Computed values

* CaPtAl in Pnma, (100) surface, 7.1 Å film: HSE06 WF 4.19 eV
* copper(II) metasilicate in Pmma: PBEsol+DMFT (remark: not the ground state) largest persistent d-electron local moment in the paramagnet 0.857 μ_B, maximum instantaneous local moment of a d shell 0.937 μ_B
* RhSn4 in I41/acd: WC (remark: doubtful) electronic density of states near the Fermi level (within about 0.4 eV) 0.387 states/eV per atom
* tetragonal barium dioxide in I4/mmm, substitutional Hf on the Ba site, 1 in 16: DD-RSH-CAM (remark: doubtful: the cells may differ in a second way, such as a distortion that only some of them made, so their differences needn't come from the stated change) theoretical max. energy gap near EF 5.484 eV, theoretical energy of the lowest unoccupied state relative to the highest occupied state 5.484 eV, total spin magnetic moment of the cell 2 μ_B, maximum local spin moment 0.728 μ_B
* Y4SiSeS2 in P2/m, neutral Se vacancy, 32-atom cell: HSE06 electronic density of states near the Fermi level (within about 0.4 eV) 0.293 states/eV per atom
* Ba2UNiO6 in Fm-3m, substitutional Cl on the O site, 1 in 18: HSE06 (remark: doubtful) theoretical max. energy gap near EF 2.253 eV
* AlZrTaO6 in P42nm: r2SCAN+D3(BJ)-ATM hole effective mass mh* harmonically averaged over directions 1.946 mₑ
* CsCuF3 in P4/mbm: LDA magnetic moment 0.00 μB per atom